DFT results

[PBEsol] Sc2VPt9 in P4/mmm, neutral C interstitial, 24-atom cell (remark: doubtful): net μ_spin per cell = 0.897 μ_B
[r2SCAN+rVV10] Mg-Zr-Co compound MgZrCo4 in F-43m, cubic, Al atom occupying a Mg lattice site, 1/4 substitution (remark: doubtful): net μ_spin per cell = 21.71 μ_B
[r2SCAN+rVV10] Rb2AgCrCl6 (rubidium silver chromium chloride) in Fm-3m, cubic, neutral Ag on the Cr site, supercell of 40 atoms (remark: doubtful): net μ_spin per cell = 9.001 μ_B
[PBEsol] gamma-Mg2GeO4, Pt atom occupying a Ge lattice site, 1/8 substitution: net μ_spin per cell = 2 μ_B, largest local magnetic moment (spin contribution) = 0.860 μ_B
[HSE06] CoNiCuSi (cobalt nickel copper silicide) in F-43m, cubic, Ir atom occupying a Co lattice site, 1/8 substitution (remark: doubtful): net μ_spin per cell = 11.28 μ_B, largest local magnetic moment (spin contribution) = 1.742 μ_B
[PBEsol] tetragonal Zn2TiO4, Ga atom occupying a Ti lattice site, 1/4 substitution (remark: doubtful): net μ_spin per cell = 0.112 μ_B, largest local magnetic moment (spin contribution) = 0.026 μ_B
[PBEsol] RbZn4P3 (rubidium zinc phosphide) in R-3m, rhombohedral, Si atom occupying a P lattice site (4-fold site), 1/12 substitution (remark: doubtful: the moment doesn't fit the electron count, so bands are partly filled on this k-mesh): net μ_spin per cell = 0.555 μ_B, largest local magnetic moment (spin contribution) = 0.097 μ_B
[WC] ordered GaP0.75As0.25 in Cmc21, orthorhombic, neutral missing As atom, supercell of 32 atoms (remark: doubtful: the moment doesn't fit the electron count, so bands are partly filled on this k-mesh): net μ_spin per cell = 0.556 μ_B, largest local magnetic moment (spin contribution) = 0.053 μ_B
[r2SCAN+D3(BJ)-ATM] HfP2S6 in Fdd2, orthorhombic, Te atom occupying a P lattice site, 1/8 substitution (remark: doubtful: it relaxed to a cell whose proportions differ from the given one's by over 8%): net μ_spin per cell = 1 μ_B, largest local magnetic moment (spin contribution) = 0.168 μ_B
[r2SCAN+rVV10] double perovskite Ba2FeWO6 in Fm-3m, cubic, Bi atom occupying a Fe lattice site, 1/4 substitution: net μ_spin per cell = 11 μ_B, largest local magnetic moment (spin contribution) = 3.584 μ_B
[rev-vdW-DF2+U] anatase TiO2 in I41/amd, tetragonal, Lu atom occupying a Ti lattice site, 1/10 substitution (remark: doubtful: the moment doesn't fit the electron count, so bands are partly filled on this k-mesh): net μ_spin per cell = 0.891 μ_B, largest local magnetic moment (spin contribution) = 0.087 μ_B
[r2SCAN] Ba4N2HBr in R-3m, rhombohedral, neutral missing Ba atom (3-fold site), supercell of 32 atoms: net μ_spin per cell = 2 μ_B, largest local magnetic moment (spin contribution) = 0.628 μ_B
[HSE03] ZrTiSnS6 (zirconium titanium tin sulfide) in P3m1, trigonal, Ga atom occupying a Ti lattice site, 1/4 substitution (remark: doubtful): net μ_spin per cell = 0.500 μ_B, largest local magnetic moment (spin contribution) = 0.079 μ_B
[rMGGAC] CdS in R3m, Bi substituting for S (site 3 of 3), 1 in 12 (remark: doubtful): net μ_spin per cell = 0.998 μ_B
[LDA] ordered Ga0.75Al0.25N in Fmm2, orthorhombic, neutral missing N atom (site 1 of 4), supercell of 32 atoms (remark: doubtful: the moment doesn't fit the electron count, so bands are partly filled on this k-mesh): net μ_spin per cell = 0.564 μ_B, largest local magnetic moment (spin contribution) = 0.094 μ_B
[SCAN0] Cd2ZnSeTe2 in P3m1, trigonal, Sb atom occupying a Se lattice site (next to 3 Cd and 1 Zn), 1/6 substitution (remark: doubtful: a missing or small moment may come from starting with too little spin, or none): net μ_spin per cell = 0.000 μ_B, largest local magnetic moment (spin contribution) = 0.002 μ_B
[MS0] Cs2ScAgF6 (cesium scandium silver fluoride) in Fm-3m, cubic, neutral Ag on the Sc site, supercell of 40 atoms: net μ_spin per cell = 1.999 μ_B, largest local magnetic moment (spin contribution) = 0.457 μ_B
[LDA] LaInOSe2 in Aem2, orthorhombic, neutral missing La atom, supercell of 30 atoms (remark: doubtful): net μ_spin per cell = 0.000 μ_B, largest local magnetic moment (spin contribution) = 0.000 μ_B
[vdW-DF-cx] post-perovskite MgGeO3, Au atom occupying a Ge lattice site, 1/6 substitution (remark: doubtful: the moment doesn't fit the electron count, so bands are partly filled on this k-mesh): net μ_spin per cell = 0.875 μ_B, largest local magnetic moment (spin contribution) = 0.337 μ_B
[PBEsol] CuSbS in Pnma, orthorhombic, Nb atom occupying a Sb lattice site, 1/8 substitution (remark: doubtful: the moment doesn't fit the electron count, so bands are partly filled on this k-mesh): net μ_spin per cell = 1.334 μ_B, largest local magnetic moment (spin contribution) = 0.707 μ_B
[HSEsol] wurtzite GaP in P63mc, hexagonal, Ni atom occupying a Ga lattice site, 1/18 substitution (remark: doubtful): net μ_spin per cell = 3 μ_B, largest local magnetic moment (spin contribution) = 1.220 μ_B
[r2SCAN] spinel ZnGa2O4, Re atom occupying a Ga lattice site, doped with 6.25% rhenium: net μ_spin per cell = 2.074 μ_B
[r2SCAN+rVV10] AgAlTe2 in I-42d, Ni substituting for Ag, 1 in 8: net μ_spin per cell = 1 μ_B, largest local magnetic moment (spin contribution) = 0.866 μ_B
[PBEsol+U] Ca2MnBr6 (calcium manganese bromide), Te atom occupying a Br lattice site (next to 2 Ca and 1 Mn) in a sheet, 1/18 substitution: net μ_spin per cell = 14 μ_B, largest local magnetic moment (spin contribution) = 4.623 μ_B